Simulation summary

Task: estimate the transition-state theory on ωB97M-V//r2SCAN+rVV10 result for the reaction O-[C3H9Si]* + Ta(NtBu)(NMe2)3 → O-Ta(NtBu)(NMe2)2* + [C3H9Si]NMe2 (Ta(NtBu)(NMe2)3 = (tert-butylimido)tris(dimethylamido)tantalum) at a full inhibitor layer of (dimethylamino)trimethylsilane (bound by SiMe3(NMe2) + H* → SiC3H9* + C2H7N; 2.8 per nm²) on a-SiO2 with a surface OH coverage of 4.1 per nm² (1.45 nm² periodic slab, gas held at 10 Pa) (remark: not checked against measurements; from a constrained structure, not a true saddle; one patch of a glass that a learned potential made; the slab has a lower form; with estimated vibrations).
Answer: log10 of the net turnover frequency in s⁻¹ at 150 °C, neglecting competing reactions -26.4, log10 of the net turnover frequency in s⁻¹ at 250 °C, neglecting competing reactions -22.2 and log10 of the net turnover frequency in s⁻¹ at 350 °C, neglecting competing reactions -19.3

Task: estimate the transition-state theory on r2SCAN+rVV10 result for the reaction O-[C4H12NSi]* + WCl5 → O-WCl4* + [C4H12NSi]Cl at a full inhibitor layer of bis(dimethylamino)dimethylsilane (bound by SiMe2(NMe2)2 + H* → SiC4H12N* + C2H7N; 1.8 per nm²) on a-Al2O3 with a surface OH coverage of 7.2 per nm² (1.11 nm² periodic slab, gas held at 10 Pa) (remark: not checked against measurements; from a constrained structure, not a true saddle; one patch of a glass that a learned potential made; the slab has a lower form; the true top may be higher; with estimated vibrations).
Answer: log10 of the net turnover frequency in s⁻¹ at 250 °C, neglecting competing reactions 3.5, log10 of the net turnover frequency in s⁻¹ at 400 °C, neglecting competing reactions 2.4 and log10 of the net turnover frequency in s⁻¹ at 550 °C, neglecting competing reactions 1.7

Task: estimate the transition-state theory on r2SCAN+rVV10 result for the reaction ZnEt2 → ZnEt* + Et* (ZnEt2 = diethylzinc) on a-HfO2 with a surface OH coverage of 6.7 per nm² (1.19 nm² periodic slab, gas held at 10 Pa) (remark: this method missed its lab check on sticking probabilities; one patch of a glass that a learned potential made; the product can fall back, so it assumes a further step that takes 1 s; with estimated vibrations).
Answer: log10 of the net turnover frequency in s⁻¹ at 150 °C, neglecting competing reactions -5.5, log10 of the net turnover frequency in s⁻¹ at 250 °C, neglecting competing reactions -7.1, log10 of the net turnover frequency in s⁻¹ at 350 °C, neglecting competing reactions -8.3 and log10 of the net turnover frequency in s⁻¹ at 450 °C, neglecting competing reactions -9.1

Task: estimate the transition-state theory on optB88-vdW//r2SCAN+rVV10 result for the reaction C7H15F3NSi* → CH2* + C6H13F3NSi* at a full inhibitor layer of (dimethylamino)dimethyl(3,3,3-trifluoropropyl)silane (bound by SiMe2(C2H4CF3)(NMe2) → SiC7H15NF3* + ½ H2; 2.0 per nm²) on Mo(110) (clean surface) (1.54 nm² supercell) (remark: r2SCAN+rVV10 missed its lab check on layers' densities and losses; faster ways of decomposing weren't searched; the product can fall back, so it assumes a further step that takes 1 s; the products may lie far above their lowest places; the reference surface relaxed to a lower form; with estimated vibrations).
Answer: log10 of the net turnover frequency in s⁻¹ at 150 °C, neglecting competing reactions 1.7, log10 of the net turnover frequency in s⁻¹ at 250 °C, neglecting competing reactions 1.3, log10 of the net turnover frequency in s⁻¹ at 350 °C, neglecting competing reactions 1.0 and log10 of the net turnover frequency in s⁻¹ at 450 °C, neglecting competing reactions 0.8

Q: What does transition-state theory on HSE06-D3(BJ)//r2SCAN+rVV10 give for the reaction N-H* + Hf(NMe2)4 → N-Hf(NMe2)3* + HNMe2 (Hf(NMe2)4 = tetrakis(dimethylamido)hafnium) at a full inhibitor layer of pinacolborane (bound by HBpin + H* → BC6H12O2* + H2; 1.7 per nm²) on amorphous Si3N4 with 4.3 NH2 and 4.3 NH per nm² (1.16 nm² cell, gas at 10 Pa) (remark: not checked against measurements; its edge-sharing tetrahedra may be unusually reactive; one patch of a glass that a learned potential made; the slab has a lower form; with estimated vibrations)?
A: The log10 of the net turnover frequency in s⁻¹ at 150 °C, neglecting competing reactions is -16.1, the log10 of the net turnover frequency in s⁻¹ at 250 °C, neglecting competing reactions is -14.6 and the log10 of the net turnover frequency in s⁻¹ at 350 °C, neglecting competing reactions is -13.6.

Q: What does transition-state theory on rev-vdW-DF2//r2SCAN+rVV10 give for the reaction Si-H* + MoCl5 → Si-Cl* + MoHCl4 on 4H-SiC(0001) surface with each outermost Si atom capped by a single H (0.98 nm² periodic slab, gas held at 10 Pa) (remark: this method missed its lab check on sticking probabilities; on the hexagonally stacked one of this polytype's two terraces)?
A: The log10 of the net turnover frequency in s⁻¹ at 150 °C, neglecting competing reactions is -13.7, the log10 of the net turnover frequency in s⁻¹ at 250 °C, neglecting competing reactions is -11.3, the log10 of the net turnover frequency in s⁻¹ at 350 °C, neglecting competing reactions is -9.6 and the log10 of the net turnover frequency in s⁻¹ at 450 °C, neglecting competing reactions is -8.3.

Task: estimate the transition-state theory on r2SCAN+rVV10 result for the reaction Ru(EtCp)2 → C14H17Ru* + H* (by C-H scission, and then H2O leaves to the gas; Ru(EtCp)2 = bis(ethylcyclopentadienyl)ruthenium) at a full inhibitor layer of 3-hexyne (bound by hexyne + H* → C6H11*; 2.8 per nm²), less one molecule per cell, on OH-terminated wz-CoO(0001), 5.7 bridge-bonded OH per nm², a model for cobalt's native oxide (1.40 nm² periodic slab, gas held at 10 Pa) (remark: not checked against measurements; with estimated vibrations).
Answer: log10 of the net turnover frequency in s⁻¹ at 150 °C, neglecting competing reactions -11.2, log10 of the net turnover frequency in s⁻¹ at 250 °C, neglecting competing reactions -8.5 and log10 of the net turnover frequency in s⁻¹ at 350 °C, neglecting competing reactions -6.7

Q: What does transition-state theory on rev-vdW-DF2//r2SCAN+rVV10 give for the reaction MoOF3* + H2 → MoHF3(OH)* on amorphous WO3 with a surface OH density of 4.1 per nm², a proxy for native tungsten oxide, with the product of O-H* + MoOF4 → O-MoOF3* + HF in place (1.46 nm² periodic slab, gas held at 10 Pa) (remark: not checked against measurements; from a constrained structure, not a true saddle; one patch of a glass that a learned potential made; the precursor's own reaction is doubtful; the product can fall back, so it assumes a further step that takes 1 s; with estimated vibrations)?
A: The log10 of the net turnover frequency in s⁻¹ at 150 °C, neglecting competing reactions is -22.8, the log10 of the net turnover frequency in s⁻¹ at 250 °C, neglecting competing reactions is -20.6, the log10 of the net turnover frequency in s⁻¹ at 350 °C, neglecting competing reactions is -19.2 and the log10 of the net turnover frequency in s⁻¹ at 450 °C, neglecting competing reactions is -18.1.